First-principles data

Pd7Ag5 in Pmm2 | SOGGA | density of states within about 0.4 eV of the Fermi level: 0.879 states/eV per atom